Computed values

Compound & Space group & Functional & Nearest neighbours (Ni–F) [Å] & Nearest neighbours (Mn–F) [Å] & Nearest neighbours (Tl–F) [Å] \\
\hline
Tl$_{3}$NiMn$_{2}$F$_{9}$ & P$\bar{3}$m1 & r²SCAN+U & 2.03 & 2.12 & 2.94 \\